Hg₃GeO₄ in P1, no. 1 by rVV10 -> bulk modulus 39 GPa
CoSi in Pnma, +1% uniaxial strain along [010], other dimensions held by DFT (LDA) -> calculated band gap 0.00 eV
AlTlCu₂SeS₃ in P1, no. 1 by DFT-r2SCAN -> mean distance from S to its 4 nearest neighbours 2.367 Å
CuNa₄NCl₂ in Immm, no. 71 by r²SCAN+SOC -> calculated band gap 0.15 eV
NiAlF₆ in R3̄, no. 148 by DFT (LDA) -> magnetic moment 0.12 μB/atom
Ge₂As₂Te₅ in P3̄m1, no. 164 by r²SCAN+rVV10 -> lowest optical phonon at the zone centre (negative if imaginary) -75.00 cm⁻¹
Sn₄Rh₄Ca₃Sr in I4mm, no. 107 by SevenNet-l3i5 (machine-learned potential) -> volume 25.3 Å³/atom
InSc₂YN₄ in Pmmm, no. 47 by DFT-PBEsol -> bulk modulus 191 GPa
Al3GaAs2Sb2 in C2 by DFT-PBEsol -> formation energy -0.25 eV/atom
TeO3 in R-3c by HSEsol -> calculated smallest direct gap 2.877 eV
SrZn3Ag2 in P6/mmm by SevenNet-0 (machine-learned potential) -> shear modulus (Hill average) 15.12 GPa, Young's modulus (Hill average) 41.51 GPa, elastic constant C11 68.29 GPa, elastic constant C12 38.42 GPa, elastic constant C13 47.54 GPa, elastic constant C33 99.40 GPa
In₄AsPBi₂ in I4̄, no. 82 by DFT-r2SCAN -> lowest optical phonon at the zone centre (negative if imaginary) 34.76 cm⁻¹